[LDA] Al4 As1 P3 (#215): hole effective mass (harmonic mean over directions) = 0.313 mₑ, isotropic shear modulus μ (Hill approximation) = 45.63 GPa, Young's modulus (Voigt–Reuss–Hill average) = 116.4 GPa, ω_max(Γ) of the simulation cell = 430.3 cm^-1, enthalpy of mixing ΔH_mix from the F-43m end members AlP and AlAs = 4.805 meV per atom, Hill-averaged Poisson ratio = 0.276